First-principles data

We ran optB88-vdW on Ru2Pt3 (10-11) (space group R-3m) (9.4 Å thin film) and found that its density of states within about 0.2 eV of the Fermi level is 1.333 states/eV per atom.

We ran DFT (LDA) on Ir8Ni (100) (space group I4/mmm) (8.1 Å thin film) and found that its density of states within about 0.2 eV of the Fermi level is 1.250 states/eV per atom.

When Zr3Cu4Al2 (100) (space group C2/m) (8.7 Å thin film) is calculated with DFT (LDA), the density of states within about 0.2 eV of the Fermi level is 0.819 states/eV per atom.

We ran rev-vdW-DF2 on SrScHfPt2 (100) (space group I-4m2) (9.1 Å thin film) and found that its density of states within about 0.2 eV of the Fermi level is 1.121 states/eV per atom.

We ran DFT-PBEsol on MnSi2 (space group I4/mmm) and found that its density of states within about 0.2 eV of the Fermi level is 0.306 states/eV per atom, its mean Fermi velocity is 4.050 10⁵ m/s, its spin polarisation near the Fermi level is 62.43 %, its shear modulus (Hill average) is 128.5 GPa, its Young's modulus (Hill average) is 318.3 GPa and its elastic constant C11 is 282.6 GPa.

We ran r²SCAN+SOC on Ta2MoSi2 (100) (space group P4/mbm) (13.1 Å thin film) and found that its density of states within about 0.2 eV of the Fermi level is 0.436 states/eV per atom.

We ran optB88-vdW on Pd2Ni (space group I4/mmm) and found that its density of states within about 0.2 eV of the Fermi level is 1.465 states/eV per atom, its mean Fermi velocity is 2.835 10⁵ m/s, its spin polarisation near the Fermi level is -74.86 % and its largest spin moment on one atom is 0.893 μB.

When the (001) surface of ScTi5Co6 (space group Immm) (12.6 Å film) is calculated with DFT-r2SCAN (remark: doubtful), the density of states within about 0.2 eV of the Fermi level is 0.556 states/eV per atom, the spin polarisation near the Fermi level is 18.41 % and the largest spin moment on one atom is 1.371 μB.